Calculated properties

crystal	system	functional	remark	result
surface reaction CH2C(C)CH2(ads) + O(ads) → CH2C(C)CH(ads) + OH(ads) on Ru(10-15)	-	harmonic transition-state theory on RPBE//rev-vdW-DF2	-	log10 of the forward rate constant in s⁻¹ (200 °C, per site at unit coverages) -8.3; log10 of the forward rate constant in s⁻¹ (300 °C, per site at unit coverages) -4.5; log10 of the forward rate constant in s⁻¹ (400 °C, per site at unit coverages) -1.9; log10 of the backward rate constant in s⁻¹ (300 °C, per site at unit coverages) 3.1
reaction Al(Me-amd)(CH3)2* → Al(Me-amd)(CH3)* + CH3* on Al-terminated RuAl(100)	Me-amd: N,N'-dimethylacetamidinate	harmonic transition-state theory on r2SCAN+rVV10//rev-vdW-DF2	the same calculation in rev-vdW-DF2 missed its lab check on barriers	log10 of the forward rate constant in s⁻¹ (200 °C) 5.6; log10 of the forward rate constant in s⁻¹ (300 °C) 7.4; log10 of the forward rate constant in s⁻¹ (400 °C) 8.7; log10 of the backward rate constant in s⁻¹ (300 °C, per site at unit coverages) 9.7; log10 of the reaction probability per collision from the gas (300 °C) 0.0
cyclo[CH(O)CHCHCHCHCH]* → C6H6* + O* on Rh(111)	-	harmonic transition-state theory on optB88-vdW//rev-vdW-DF2	the same calculation in rev-vdW-DF2 missed its lab check on barriers	log10 of the forward rate constant in s⁻¹ (200 °C) 5.9; log10 of the forward rate constant in s⁻¹ (300 °C) 7.2; log10 of the forward rate constant in s⁻¹ (400 °C) 8.1; log10 of the backward rate constant in s⁻¹ (300 °C, per site at unit coverages) -1.8
*SiF2I2 → *SiFI2 + *F on t-MoSi2(112) (tetragonal phase, Si-terminated)	-	harmonic transition-state theory on RPBE//rev-vdW-DF2	the reactant is unbound in this method, so this means little	log10 of the forward rate constant in s⁻¹ (200 °C) 1.2; log10 of the forward rate constant in s⁻¹ (300 °C) 3.3; log10 of the forward rate constant in s⁻¹ (400 °C) 4.8
the reaction CH3C* → CH3* + C* on N/Ti-terminated TiN(100)	-	harmonic transition-state theory on optB88-vdW//rev-vdW-DF2	the same calculation in rev-vdW-DF2 missed its lab check on barriers	log10 of the forward rate constant in s⁻¹ (200 °C) -2.8; log10 of the forward rate constant in s⁻¹ (300 °C) 0.0; log10 of the forward rate constant in s⁻¹ (400 °C) 2.0; log10 of the backward rate constant in s⁻¹ (300 °C, per site at unit coverages) 4.7
Al(C2H5)3_ads → Al(C2H5)2_ads + C2H5_ads on CuAl2(001) (θ phase, Al termination, 21.9 preadsorbed Cu/nm²)	surface cell area 1.46 nm²	harmonic transition-state theory on RPBE//rev-vdW-DF2	the surface itself rearranges; the layer rearranges into a lower form than its reference; an adsorbed state may be short-lived; the layer has a lower arrangement that the search missed; counts from the reactant's rearranged layer; the layer is metastable; may be too fast, as any rise to the separated fragments isn't counted	log10 of the forward rate constant in s⁻¹ (200 °C) 10.5; log10 of the forward rate constant in s⁻¹ (300 °C) 11.0; log10 of the forward rate constant in s⁻¹ (400 °C) 11.4
the reaction Ti(CH3CH(CH3)O)* + H* → Ti* + CH3CH(CH3)OH* on Al-terminated γ-TiAl(110)	-	harmonic transition-state theory on optB88-vdW//rev-vdW-DF2	the same calculation in rev-vdW-DF2 missed its lab check on barriers; the saddle is only one stage's, and another may be higher; DFT didn't follow the whole path	log10 of the forward rate constant in s⁻¹ (200 °C, per site at unit coverages) -11.9; log10 of the forward rate constant in s⁻¹ (300 °C, per site at unit coverages) -7.4; log10 of the forward rate constant in s⁻¹ (400 °C, per site at unit coverages) -4.2; log10 of the backward rate constant in s⁻¹ (300 °C, per site at unit coverages) 9.8
surface reaction CH3CH2C(O)CHCHCCHCH(ads) + O(ads) → CH3CH2C(O)CCHCCHCH(ads) + OH(ads) on Mo(110)	-	harmonic transition-state theory on optB88-vdW//rev-vdW-DF2	the same calculation in rev-vdW-DF2 missed its lab check on barriers	log10 of the forward rate constant in s⁻¹ (200 °C, per site at unit coverages) -1.4; log10 of the forward rate constant in s⁻¹ (300 °C, per site at unit coverages) 1.2; log10 of the forward rate constant in s⁻¹ (400 °C, per site at unit coverages) 3.0; log10 of the backward rate constant in s⁻¹ (300 °C, per site at unit coverages) 6.5
the reaction RhCl(CO)* → Rh(CO)* + Cl* on Si-terminated MnP-type RhSi(011) (axes b < a < c)	-	harmonic transition-state theory on optB88-vdW//rev-vdW-DF2	the same calculation in rev-vdW-DF2 missed its lab check on barriers	log10 of the forward rate constant in s⁻¹ (200 °C) 9.6; log10 of the forward rate constant in s⁻¹ (300 °C) 10.1; log10 of the forward rate constant in s⁻¹ (400 °C) 10.5; log10 of the backward rate constant in s⁻¹ (300 °C, per site at unit coverages) 8.0
ring cleavage of cyclo[CCCHCHCH](a) to give CHCHCHCC(a) on PtSi (Si-terminated (011) surface, cell edges b < a < c)	-	harmonic transition-state theory on RPBE//rev-vdW-DF2	-	log10 of the forward rate constant in s⁻¹ (200 °C) -14.4; log10 of the forward rate constant in s⁻¹ (300 °C) -9.6; log10 of the forward rate constant in s⁻¹ (400 °C) -6.2
the reaction SiI3N(CH3)2* → SiI2N(CH3)2* + I* on Si-terminated Mo3Si(110)	-	harmonic transition-state theory on rev-vdW-DF2	this method missed its lab check on barriers; an adsorbate has partly split; DFT didn't follow the whole path	log10 of the forward rate constant in s⁻¹ (200 °C) 9.5; log10 of the forward rate constant in s⁻¹ (300 °C) 10.3; log10 of the forward rate constant in s⁻¹ (400 °C) 10.9
the reaction Al(CH3CH(CH2)CH3)2(N(CH3)2)* → Al(CH3CH(CH2)CH3)(N(CH3)2)* + CH3CH(CH2)CH3* on Al-terminated Al3Ta(110)	-	harmonic transition-state theory on RPBE//rev-vdW-DF2	the saddle is mainly another motion than the bond's breaking	log10 of the forward rate constant in s⁻¹ (200 °C) 13.0; log10 of the forward rate constant in s⁻¹ (300 °C) 13.1; log10 of the forward rate constant in s⁻¹ (400 °C) 13.1; log10 of the backward rate constant in s⁻¹ (300 °C, per site at unit coverages) 7.1; log10 of the reaction probability per collision from the gas (300 °C) -5.7
surface reaction CH3NCH2(ads) + O(ads) → CH3NCH(ads) + OH(ads) on Cu(111)	-	harmonic transition-state theory on rev-vdW-DF2	this method missed its lab check on barriers; a lower minimum lies just before the saddle	log10 of the forward rate constant in s⁻¹ (200 °C, per site at unit coverages) 5.9; log10 of the forward rate constant in s⁻¹ (300 °C, per site at unit coverages) 7.0; log10 of the forward rate constant in s⁻¹ (400 °C, per site at unit coverages) 7.8
elementary step *CNH → *CN + *H on the Si/Ti-terminated (131) facet of TiSi2 (C54 structure, a < b < c)	-	harmonic transition-state theory on RPBE//rev-vdW-DF2	-	log10 of the forward rate constant in s⁻¹ (200 °C) 4.1; log10 of the forward rate constant in s⁻¹ (300 °C) 5.8; log10 of the forward rate constant in s⁻¹ (400 °C) 6.9; log10 of the backward rate constant in s⁻¹ (300 °C, per site at unit coverages) 5.3
dissociation of adsorbed SiH2Cl into SiH2* and Cl* on Si-terminated TaSi2(10-12)	-	harmonic transition-state theory on optB88-vdW//rev-vdW-DF2	the same calculation in rev-vdW-DF2 missed its lab check on barriers	log10 of the forward rate constant in s⁻¹ (200 °C) 10.7; log10 of the forward rate constant in s⁻¹ (300 °C) 11.1; log10 of the forward rate constant in s⁻¹ (400 °C) 11.3; log10 of the backward rate constant in s⁻¹ (300 °C, per site at unit coverages) 7.2
Mo(CH3C(CH2)(CH3)N)* → Mo* + CH3C(CH2)(CH3)N* on the Si-terminated Mo5Si3(110) surface	-	harmonic transition-state theory on rev-vdW-DF2	this method missed its lab check on barriers	log10 of the forward rate constant in s⁻¹ (200 °C) 2.1; log10 of the forward rate constant in s⁻¹ (300 °C) 3.8; log10 of the forward rate constant in s⁻¹ (400 °C) 5.1; log10 of the backward rate constant in s⁻¹ (300 °C, per site at unit coverages) 8.4